Calculated properties

## Hg7Cd8ReTe8S8 in P1, No. 1
r2SCAN+rVV10 results
largest atom-resolved magnetic moment: 1.43 μB
magnetisation μ0M: 0.04 T